Mn single atom + V_S(top) in free-standing 1T-TiS₂ monolayer, relaxed adsorption configuration, approached from below by r2SCAN+rVV10 -> atoms-in-molecules (AIM) charge on Mn 1.17 e, local magnetic moment on the Mn atom from Hirshfeld partitioning 4.32 μB, total spin moment M_tot 1.04 μB, shortest Mn-S distance 2.27 Å
one Mn atom on free-standing monolayer 1T-PtS2 with two S vacancies, one in each face and as close as they can be, where it lands by r2SCAN+rVV10 -> atoms-in-molecules (AIM) charge on Mn 0.95 e, local magnetic moment on the Mn atom from Hirshfeld partitioning 4.06 μB, total spin moment M_tot 3 μB, shortest Mn-Pt distance 2.45 Å
Cu (No. 225), brittle cleavage along a (111) sheet of Mn solutes occupying Cu lattice sites, Γ_Mn = 4.52 nm⁻² (1 per 4 primitive 2D cells), cell charge q = 0, cleavage between atomic planes spaced by 2.06 Å, pre-cleavage state with Mn in the host by r²SCAN -> partial charge on manganese from Bader analysis 0.69 e, minimum Mn-Cu distance 2.527 Å, Mn magnetic moment 3.82 μB, out-of-plane expansion at the sheet 0.10 Å
N1 W1 (No. 221), Mn at the W position (Mn(W)) by r²SCAN -> partial charge on manganese from Bader analysis 1.10 e, Mn magnetic moment 2.31 μB, defect relaxation volume -3.7 Å^3, minimum Mn-N distance 2.01 Å
N1 Zr1 (No. 225), Mn diffusing interstitially by r²SCAN -> Q_Bader(Mn), lowest-energy state 0.35 e, magnetic moment of Mn in the lowest-energy state 0.0 μB, ground-state relaxation volume 16.1 Å^3, nearest manganese-nitrogen separation in the lowest-energy state 1.93 Å, nearest manganese-zirconium separation in the lowest-energy state 2.04 Å
BAs (F-43m), Mn on B's site at the coherent twin boundary on (111), a rotation twin, charge -1 by r²SCAN -> Bader charge on Mn at the site closest to the fault plane 0.79 e, shortest interatomic distance from Mn at the site adjacent to the fault plane (closest site) 2.311 Å, Bader charge of Mn far from the fault 0.79 e, shortest interatomic distance to Mn at a site far from the fault 2.308 Å
Mn (single atom) / free-standing pristine 1L 1T-ZrS₂, at the site where it adsorbs by r2SCAN+rVV10 -> atoms-in-molecules (AIM) charge on Mn 1.05 e, local magnetic moment on the Mn atom from Hirshfeld partitioning 4.04 μB, total spin moment M_tot 3 μB, shortest Mn-S distance 2.27 Å, shortest Mn-Zr distance 3.11 Å
one Mn atom on free-standing monolayer 1T-PtSe2 with one Pt vacancy, where it lands from above by r2SCAN+rVV10 (remark: the atom pulls one of the sheet's from its place) -> atoms-in-molecules (AIM) charge on Mn 1.17 e, local magnetic moment on the Mn atom from Hirshfeld partitioning 3.31 μB, total spin moment M_tot 3 μB, shortest Mn-Se distance 2.50 Å